Task: estimate the TASK result for an O vacancy near the Al2O3/In-terminated InAs(001) interface (4.5 Å into the amorphous Al2O3 from interface 2, the lower cation-terminated (001) face of InAs against Al2O3, at a site bonded to 3 Al) (remark: one site in one model; shallow levels aren't counted; includes a wider rearrangement of the stack; a nearby site is lower; a lower state of another sort isn't counted; a lower structure may be missing).
Answer: q (E_VBM ≤ EF ≤ E_CBM, InAs) 2 e